HSE06 hybrid DFT run on β-trisilicon tetranitride, hafnium–silicon complex (Hf_Si–Si_N), charge 0, spin 1/2, on the N site with 3 Si at a mean 1.74 Å, about C1 symmetry, nucleus: Si with 4 N at 1.71 to 1.73 Å, 5.14 Å from the atom with the most spin (remark: the isotropic part lacks core polarization) finished: ²⁹Si A-tensor principal component of least magnitude = -9.95 MHz, ²⁹Si principal hyperfine coupling constant (intermediate in magnitude) = -10.1 MHz, largest-magnitude principal component of A(²⁹Si) = -12.6 MHz
HSE06 hybrid DFT run on diamond cubic elemental silicon [Fd-3m], platinum–lithium complex (Pt_Si–Li_i), charge 0, spin 1/2, about C1 symmetry, nucleus: Si with 1 Pt at 2.34 Å, 3 Si at 2.37 to 2.38 Å and 1 Li at 2.66 Å, 2.34 Å from the atom with the most spin (remark: the ground state is unsure; rough, as it's sensitive to the k-mesh; the isotropic part lacks core polarization) finished: ²⁹Si A-tensor principal component of least magnitude = 24.5 MHz, ²⁹Si principal hyperfine coupling constant (intermediate in magnitude) = 24.9 MHz, largest-magnitude principal component of A(²⁹Si) = 28.8 MHz
HSE06 hybrid DFT run on zinc-blende carborundum, substitutional vanadium impurity at the silicon site, 3C polytype, charge 0, spin 1/2, about D2d symmetry, nucleus: Si with 4 C at 1.89 Å, 4.36 Å from the atom with the most spin, mean of 4 alike (remark: the isotropic part lacks core polarization) finished: ²⁹Si A-tensor principal component of least magnitude = -0.55 MHz, ²⁹Si principal hyperfine coupling constant (intermediate in magnitude) = -0.57 MHz, largest-magnitude principal component of A(²⁹Si) = -1.19 MHz